First-principles data

HSE06 hybrid DFT gives a Pd atom occupying an Al lattice site (Pd<sub>Al</sub>) in Al<sub>7</sub>BN<sub>8</sub> [Cm] (an ordered alloy, on the 4b site with 4 N neighbours at a mean 1.90 Å, with the pure elements as reservoirs) (remark: a hybrid suits this metal reservoir poorly; not checked against measurements) a formation energy with Fermi level at valence band top (charge -2) of 11.87 eV and a formation energy with Fermi level at valence band top (charge -3) of 15.49 eV.

r2SCAN+rVV10 with HSE06 band edges predicts that a Sb atom occupying a Pb lattice site (Sb<sub>Pb</sub>) in rock-salt PbS (in the growth that favours it most, with chemical potentials relative to the elements of 0 eV for Sb and -0.76 eV for Pb) (remark: not checked against measurements) has a formation energy with Fermi level at valence band top (charge +1) of -0.06 eV and a formation energy with Fermi level in mid gap of 0.35 eV.

r2SCAN+rVV10 with HSE06 band edges gives Cr in an interstitial position (Cr<sub>i</sub>) in antimonselite (Sb<sub>2</sub>Se<sub>3</sub>) (in the growth that favours it most, with chemical potentials relative to the elements of -1.51 eV for Cr) (remark: a lower state may be missing; not checked against measurements) a formation energy with Fermi level at valence band top (charge -3) of 5.58 eV, a formation energy with Fermi level at valence band top (charge -4) of 7.09 eV and a formation energy with Fermi level in mid gap of 1.27 eV.

r2SCAN+rVV10 with HSE06 band edges predicts that Pb on Sb's site in stibnite Sb2S3 [Pnma] (on the 4c site with 6 S neighbours at a mean 2.84 Å, in the growth that favours it most, with chemical potentials relative to the elements of -1.42 eV for Pb and -0.8 eV for Sb) (remark: not checked against measurements) has a formation energy with Fermi level at valence band top (charge +1) of 0.12 eV, a formation energy with Fermi level at valence band top (charge -1) of 0.92 eV and a formation energy with Fermi level in mid gap of 0.00 eV.

r2SCAN+rVV10 with HSE06 band edges + a polaron self-interaction correction predicts that an Au atom occupying a Cd lattice site (Au<sub>Cd</sub>) in wurtzite CdSe [P6<sub>3</sub>mc] (in the growth that favours it most, with chemical potentials relative to the elements of 0 eV for Au and -1.27 eV for Cd) (remark: not checked against measurements) has a formation energy with Fermi level at valence band top (charge 0) of 1.24 eV and a formation energy with Fermi level in mid gap of 1.24 eV.

r2SCAN with HSE06 band edges gives a Fe atom occupying an In lattice site (Fe<sub>In</sub>) in InAlP<sub>2</sub> [P-4m2] (in the growth that favours it most, with chemical potentials relative to the elements of -0.14 eV for Fe and 0 eV for In) (remark: the defect may not keep this charge in a larger cell; not checked against measurements) a formation energy with Fermi level at valence band top (charge +1) of 1.53 eV.

HSE06 hybrid DFT gives Ag on Si's site in Si2ON2 [Cmc21] (with the pure elements as reservoirs) (remark: an unsure finite-size correction; not checked against measurements) a formation energy with Fermi level at valence band top (charge -5) of 33.43 eV.

r2SCAN+rVV10 with HSE06 band edges + a hydrogenic model with r2SCAN's band mass gives interstitial Au in rock-salt PbSe [Fm-3m] (in the growth that favours it most, with chemical potentials relative to the elements of 0 eV for Au) (remark: a lower state may be missing; not checked against measurements) a formation energy with Fermi level at valence band top (charge 0) of 1.71 eV.

HSE06 hybrid DFT predicts that P on Zn's site in MgZnSe2 [P-4m2] (an ordered alloy, with the pure elements as reservoirs) (remark: not checked against measurements) has a formation energy with Fermi level at valence band top (charge -1) of 6.28 eV and a formation energy with Fermi level at valence band top (charge -2) of 9.08 eV.

r2SCAN with HSE06 band edges predicts that a H atom occupying a P lattice site (H<sub>P</sub>) in InAl<sub>3</sub>P<sub>4</sub> [P-43m] (an ordered alloy, in the growth that favours it most, with chemical potentials relative to the elements of -0.71 eV for H and -0.76 eV for P) (remark: not checked against measurements) has a formation energy with Fermi level at valence band top (charge +2) of 1.37 eV, a formation energy with Fermi level at valence band top (charge +1) of 2.59 eV, a formation energy with Fermi level at valence band top (charge 0) of 3.32 eV, a formation energy with Fermi level at valence band top (charge -1) of 5.43 eV, a formation energy with Fermi level at valence band top (charge -2) of 7.79 eV and a formation energy with Fermi level in mid gap of 3.32 eV.

r2SCAN with HSE06 band edges gives a Pt atom occupying a Ge lattice site (Pt<sub>Ge</sub>) in quartz-type GeO<sub>2</sub> (in the growth that favours it most, with chemical potentials relative to the elements of 0 eV for Pt and -3.08 eV for Ge) (remark: an unsure finite-size correction; not checked against measurements) a formation energy with Fermi level at valence band top (charge +3) of -0.07 eV, a formation energy with Fermi level at valence band top (charge -3) of 17.65 eV and a formation energy with Fermi level at valence band top (charge -4) of 23.71 eV.

HSE06 hybrid DFT gives an Ag atom occupying a Sc lattice site (Ag<sub>Sc</sub>) in C-type Sc<sub>2</sub>O<sub>3</sub> (on the 8a site with 6 O neighbours at a mean 2.12 Å, with the pure elements as reservoirs) (remark: a hybrid suits this metal reservoir poorly; not checked against measurements) a formation energy with Fermi level at valence band top (charge -2) of 15.40 eV.

r2SCAN with HSE06 band edges predicts that an Er atom occupying an Y lattice site (Er<sub>Y</sub>) in YAl<sub>3</sub>N<sub>4</sub> [Cm] (an ordered alloy, with chemical potentials relative to the elements of 0 eV for Er and 0 eV for Y) (remark: the guest's 4f shell is frozen; not checked against measurements) has a formation energy with Fermi level at valence band top (charge +2) of 0.06 eV, a formation energy with Fermi level at valence band top (charge 0) of -0.20 eV and a formation energy with Fermi level in mid gap of -0.20 eV.

HSE06 hybrid DFT predicts that interstitial Zn in hexagonal La2O3 [P-3m1] (with the pure elements as reservoirs) (remark: a lower state may be missing; not checked against measurements) has a formation energy with Fermi level at valence band top (charge -1) of 8.88 eV.

r2SCAN with HSE06 band edges + a hydrogenic model with r2SCAN's band mass predicts that Sn on Al's site in luzonite Ga3AlAs4 [P-43m] (an ordered alloy, in the growth that favours it most, with chemical potentials relative to the elements of 0 eV for Sn and -1.1 eV for Al) (remark: not checked against measurements) has a formation energy with Fermi level at valence band top (charge 0) of 1.10 eV.

r2SCAN with HSE06 band edges predicts that a Se atom occupying an O lattice site (Se<sub>O</sub>) in HfZrO<sub>4</sub> [P2<sub>1</sub>] (an ordered alloy, on the 2a site with 2 Zr + 1 Hf + 1 O neighbours at a mean 2.21 Å, in the growth that favours it most, with chemical potentials relative to the elements of -0.21 eV for Se and -3.46 eV for O) (remark: an unsure finite-size correction; not checked against measurements) has a formation energy with Fermi level at valence band top (charge +4) of -3.10 eV.

r2SCAN with HSE06 band edges gives a Fe atom occupying a Ga lattice site (Fe<sub>Ga</sub>) in Ga<sub>7</sub>AlAs<sub>8</sub> [F-43m] (an ordered alloy, on the 24g site with 4 As neighbours at a mean 2.46 Å, in the growth that favours it most, with chemical potentials relative to the elements of -0.04 eV for Fe and -0.73 eV for Ga) (remark: not checked against measurements) a formation energy with Fermi level at valence band top (charge 0) of 0.93 eV, a formation energy with Fermi level at valence band top (charge -1) of 1.67 eV, a formation energy with Fermi level at valence band top (charge -2) of 3.32 eV and a formation energy with Fermi level in mid gap of 0.93 eV.

r2SCAN with HSE06 band edges gives Cu in an interstitial position (Cu<sub>i</sub>) in Si<sub>2</sub>CN<sub>4</sub> [Aea2] (in the growth that favours it most, with chemical potentials relative to the elements of 0 eV for Cu) (remark: a lower state may be missing; an unsure finite-size correction; not checked against measurements) a formation energy with Fermi level at valence band top (charge -3) of 16.16 eV and a formation energy with Fermi level at valence band top (charge -4) of 22.56 eV.

r2SCAN with HSE06 band edges gives a Sb atom occupying a Se lattice site (Sb<sub>Se</sub>) in MgZn<sub>3</sub>Se<sub>4</sub> [P-43m] (an ordered alloy, in the growth that favours it most, with chemical potentials relative to the elements of -0.15 eV for Sb and -1.7 eV for Se) (remark: an unsure finite-size correction; not checked against measurements) a formation energy with Fermi level at valence band top (charge +4) of 0.27 eV.

HSE06 hybrid DFT predicts that a Mo atom occupying a Mg lattice site (Mo<sub>Mg</sub>) in MgZnO<sub>2</sub> [Pmc2<sub>1</sub>] (an ordered alloy, with the pure elements as reservoirs) (remark: a hybrid suits this metal reservoir poorly; not checked against measurements) has a formation energy with Fermi level at valence band top (charge 0) of 5.94 eV.

r2SCAN with HSE06 band edges gives a gold atom occupying a tellurium lattice site in alpha-TeO2 [P41212, tetragonal] (under the most favourable growth conditions for the dopant, Δμ_Au = 0 eV and Δμ_Te = -0.97 eV relative to the elemental phases) (remark: an unsure finite-size correction; not checked against measurements) a formation energy with Fermi level at valence band top (charge -5) of 16.91 eV.

r2SCAN with HSE06 band edges gives a Na atom occupying a Zn lattice site (Na<sub>Zn</sub>) in ordered inverse spinel Zn<sub>2</sub>SnO<sub>4</sub> [P4<sub>1</sub>22] (on the 4a site with 6 O neighbours at a mean 2.12 Å, in the growth that favours it most, with chemical potentials relative to the elements of -2.42 eV for Na and -2.18 eV for Zn) (remark: not checked against measurements) a formation energy with Fermi level at valence band top (charge +1) of 2.24 eV, a formation energy with Fermi level at valence band top (charge -1) of 3.01 eV and a formation energy with Fermi level in mid gap of 1.37 eV.

r2SCAN+rVV10 with HSE06 band edges gives a Pb atom occupying an As lattice site (Pb<sub>As</sub>) in monoclinic As<sub>2</sub>Te<sub>3</sub> (on the 4i site with 3 Te neighbours at a mean 2.67 Å, in the growth that favours it most, with chemical potentials relative to the elements of -0.97 eV for Pb and -0.02 eV for As) (remark: not converged with the cell's size; not checked against measurements) a formation energy with Fermi level at valence band top (charge +1) of 0.52 eV.

r2SCAN+rVV10 with HSE06 band edges gives a Bi atom occupying a Mo lattice site (Bi<sub>Mo</sub>) in α-MoTe<sub>2</sub> (in the growth that favours it most, with chemical potentials relative to the elements of -0.67 eV for Bi and -0.92 eV for Mo) (remark: not checked against measurements) a formation energy with Fermi level at valence band top (charge +1) of 3.03 eV, a formation energy with Fermi level at valence band top (charge 0) of 3.43 eV, a formation energy with Fermi level at valence band top (charge -1) of 4.03 eV, a formation energy with Fermi level at valence band top (charge -2) of 4.95 eV, a formation energy with Fermi level at valence band top (charge -3) of 6.27 eV and a formation energy with Fermi level in mid gap of 3.43 eV.